We ran LAK on Co2Si3Ge (Pn-3m) (remark: doubtful: it includes the strain energy of another functional's geometry) and found that its enthalpy of mixing ΔH_mix from the Fm-3m end members CoSi2 and CoGe2 is 39.27 meV per atom.